DFT results

DFT (r2SCAN) run on tetragonal SrNiRuB₂ (space group I-4m2) finished: energy of formation = -0.42 eV per atom
DFT (r2SCAN) run on Y4Ag (space group I4/m) finished: energy of formation = -0.09 eV per atom
DFT (r2SCAN) run on orthorhombic Mg₂ZrS₄ (space group Cmcm) finished: energy of formation = -1.66 eV per atom
DFT (r2SCAN) run on cubic TaCo₄Au (space group F-43m) finished: energy of formation = -0.04 eV per atom
DFT (r2SCAN) run on ZnRu2O6 (space group P321) finished: energy of formation = -1.15 eV per atom
DFT (r2SCAN) run on tetragonal W₂CuAl₅ (space group P4/mmm) finished: energy of formation = -0.17 eV per atom
DFT (r2SCAN) run on herderite (CaBe(PO₄)F) finished: energy of formation = -3.16 eV per atom
r²SCAN+rVV10 run on monoclinic K₂NaNpBr₈ (space group P2/m) finished: energy of formation = -1.58 eV per atom